DFT results

Crystal, Space group, System, Functional, Remark, "Relaxed ΔW_sep per Te atom (bulk-to-surface E_seg, negative if embrittling) [eV]", "Change in relaxed work of separation ΔW_sep/W_sep,0 relative to the pure crystal [%]", Griffith work of fracture after relaxation (both fracture surfaces together) [J/m²]
AlN, P6_3mc, "(10-10) cleavage with Te replacing N atoms at the fracture plane, WZ phase, Te coverage of the plane 1.62 nm⁻² = 1 per 4 primitive surface cells, cell charge q = 0, interlayer distance at the cut 1.79 Å, both surfaces Al–N terminated", PBEsol on rescaled r²SCAN geometries, not checked against measurements; may depend on the slab's thickness, -7.29, -40.1, 2.81